Benchmark for LaNi9In2 (P4/mbm)

### Lattice constant c
| source | value | notes |
|---|---|---|
| DFT (r2SCAN) | 4.869 Å | calculated |
| DFT (PBE) | 4.874 Å | calculated |
| experiment | 4.877 Å | YNi9In2 type |

### Lattice constant a
| source | value | notes |
|---|---|---|
| DFT (PBE) | 8.307 Å | calculated |
| DFT (r2SCAN) | 8.239 Å | calculated |
| experiment | 8.339 Å | YNi9In2 type |